DFT results

HSE predicts that orthorhombic LaIrPt (space group Imma) (at the lattice parameters of LaIrNi) has an electronic density of states near the Fermi level (within about 0.2 eV) of 0.479 states/eV per atom.